Simulation summary

At the HSE06+D3(BJ) level, hexagonal NbS$_2$ (P6$_3$/mmc) shows a calculated band gap of 0.00 eV. Measurements on NbS2 (2H, P63/mmc) find a band gap of 0 eV (a metal, no gap).
According to r2SCAN+rVV10, trigonal Pt$_2$NiCuAl$_6$ (P3m1) has a density of states within about 0.2 eV of the Fermi level of 0.187 states/eV per atom.
At the DFT (r2SCAN) level, RuCs2Cl5Br (No. 107) shows a volume of 30.9 Å³ per atom.
At the SevenNet-l3i5 (machine-learned potential) level, Al4SiC4 (P63mc) shows a shear modulus (Hill average) of 96.26 GPa, a Young's modulus (Hill average) of 242.1 GPa, an elastic constant C11 of 308.1 GPa, an elastic constant C12 of 128.9 GPa, an elastic constant C13 of 72.90 GPa and an elastic constant C33 of 333.2 GPa.